DFT results

FeB-type zirconium monosilicide, [010], [100] shear strain component = +3.38% / PBEsol / density of states within about 0.2 eV of the Fermi level: 0.267 states/eV per atom / energy relative to the unstrained cell: 9.376 meV/atom / shear stress: 5.123 GPa
ScInN2 in No. 123, +3% axial strain in the [001] direction / r2SCAN / calculated smallest direct gap: 1.226 eV
HfTiSiGe in Pmm2 / r2SCAN / density of states within about 0.2 eV of the Fermi level: 0.411 states/eV per atom
KLiO8I2 in No. 166, at 7.5 GPa / PBEsol / volume: 13.2 Å³ per atom
Heusler Co2MnSi in No. 225 / AM05 / density of states within about 0.2 eV of the Fermi level: 0.319 states/eV per atom / mean Fermi velocity: 4.901 10⁵ m/s / spin polarisation near the Fermi level: 88.13 % / largest spin moment on one atom: 2.958 μB [experiment: ordered moment 3.57 μB (Heusler, for Mn)]
Zn2In2S5, 2D sheet, ε_biax = +2% in plane / PBE (remark: doubtful) / work function: 4.05 eV
Tl2Te5 in I4/m, +0.8% biaxial strain in the (110) plane / r2SCAN+D3(BJ) (remark: doubtful: the gap is so narrow that the bands may be crossed or inverted) / calculated smallest direct gap: 0.131 eV
cubic BZO in No. 221, uniaxial [001] strain of +2.25%, laterally clamped / mBJ (remark: doubtful) / hole mass (harmonic mean over directions): 1.553 m_e